Relaxed structures from a DFT study of the reaction CuCl* → Cu* + Cl* on Al-terminated θ-CuAl2(001) precovered with 6.2 C2H5 per nm²

They can include metastable forms and reference structures, such as a clean host or a free molecule. Learned potentials proposed many of the starting structures, and made any amorphous part.

A slab (Al64C18Cu24H45), relaxed in rev-vdW-DF2 with the first 48 atoms held:
151
Lattice="12.0884 0 0 0 12.0884 0 0 0 25" pbc="T T F"
Al 3.979 0.957 6
Al 10.023 0.957 6
Al 0.957 2.065 6
Al 7.001 2.065 6
Al 5.088 3.979 6
Al 11.132 3.979 6
Al 2.065 5.088 6
Al 8.11 5.088 6
Al 3.979 7.001 6
Al 10.023 7.001 6
Al 0.957 8.11 6
Al 7.001 8.11 6
Al 5.088 10.023 6
Al 11.132 10.023 6
Al 2.065 11.132 6
Al 8.11 11.132 6
Cu 0 0 7.218
Cu 6.044 0 7.218
Cu 3.022 3.022 7.218
Cu 9.066 3.022 7.218
Cu 0 6.044 7.218
Cu 6.044 6.044 7.218
Cu 3.022 9.066 7.218
Cu 9.066 9.066 7.218
Al 2.065 0.957 8.435
Al 8.11 0.957 8.435
Al 5.088 2.065 8.435
Al 11.132 2.065 8.435
Al 0.957 3.979 8.435
Al 7.001 3.979 8.435
Al 3.979 5.088 8.435
Al 10.023 5.088 8.435
Al 2.065 7.001 8.435
Al 8.11 7.001 8.435
Al 5.088 8.11 8.435
Al 11.132 8.11 8.435
Al 0.957 10.023 8.435
Al 7.001 10.023 8.435
Al 3.979 11.132 8.435
Al 10.023 11.132 8.435
Cu 0 0 9.653
Cu 6.044 0 9.653
Cu 3.022 3.022 9.653
Cu 9.066 3.022 9.653
Cu 0 6.044 9.653
Cu 6.044 6.044 9.653
Cu 3.022 9.066 9.653
Cu 9.066 9.066 9.653
Al 0.886 2.107 10.737
Al 3.97 0.946 10.774
Al 8.115 5.049 10.793
Al 2.032 5.095 10.804
Al 3.951 6.991 10.767
Al 10.041 6.992 10.788
Al 6.94 8.163 10.759
Al 2.038 11.076 10.838
Al 8.144 11.216 10.751
Al 10.073 1.037 10.912
Al 5.129 3.916 10.861
Al 11.059 4.025 10.898
Al 11.193 9.952 10.881
Al 5.018 10.087 10.891
Al 7.043 2.059 11.017
Al 0.984 8.069 10.99
Cu 9.064 9.059 12.048
Cu 3.01 3.011 12.072
Cu 6.063 5.987 12.1
Cu 12.081 12.04 12.115
Cu 6 0.048 12.173
Cu 12.043 6.041 12.179
Cu 3.013 9.068 12.206
Cu 9.109 3.001 12.275
Al 2.144 0.774 12.94
Al 3.787 5.265 12.949
Al 8.291 6.869 12.917
Al 0.807 3.758 12.984
Al 7 9.989 13.009
Al 9.841 11.247 12.954
Al 5.159 8.085 13.051
Al 10.93 8.009 13.394
Al 7.967 1.008 13.543
Al 4.609 1.672 13.492
Al 7.39 4.345 13.473
Al 1.87 7.115 13.545
Al 1.083 10.084 13.479
Al 11.118 1.79 13.642
Al 4.22 10.875 13.604
Al 10.218 4.947 13.665
H 4.526 3.534 15.213
H 8.265 8.623 15.186
H 2.222 2.416 15.334
C 4.413 2.445 15.348
C 10.44 8.426 15.325
H 11.916 11.209 15.314
H 1.493 11.712 15.317
H 10.626 9.51 15.423
C 0.856 10.809 15.372
C 7.599 0.813 15.521
H 11.743 4.197 15.5
C 7.132 4.386 15.456
H 11.533 5.921 15.495
H 7.409 10.724 15.505
C 10.79 1.607 15.629
C 10.966 4.978 15.55
C 1.865 7.073 15.561
C 4.466 10.694 15.602
H 6.526 0.985 15.661
H 5.274 5.528 15.654
H 6.72 6.529 15.707
H 10.308 0.631 15.785
H 9.995 2.353 15.795
H 6.734 3.428 15.81
H 8.164 4.432 15.835
H 8.815 7.036 15.756
C 9.027 8.114 15.803
H 4.406 8.504 15.821
H 1.656 4.908 15.863
H 3.325 5.485 15.935
H 0.878 7.369 15.94
H 2.55 7.873 15.879
H 5.133 11.518 15.908
H 5.216 2.139 16.032
C 3.065 2.151 15.995
C 6.315 5.551 16.013
H 11.164 7.935 15.992
H 6.016 9.196 16.017
H 3.478 10.954 16.014
H 9.01 11.276 16.006
H 8.118 1.595 16.094
C 7.936 11.516 16.068
C 2.288 5.747 16.194
C 4.95 9.379 16.218
H 2.962 1.085 16.251
H 0.554 1.003 16.628
H 0.312 2.752 16.61
C 11.879 1.788 16.688
C 1.065 10.142 16.731
H 8.859 8.439 16.846
H 2.07 9.716 16.849
H 2.925 2.726 16.927
C 10.291 4.895 16.922
H 0.347 9.334 16.914
H 9.792 3.93 17.093
H 6.28 5.54 17.116
H 9.542 5.684 17.08
H 7.632 11.398 17.124
H 2.229 5.782 17.297
H 4.819 9.363 17.315
H 0.93 10.881 17.541
H 11.444 1.742 17.701
H 11.045 5.006 17.721
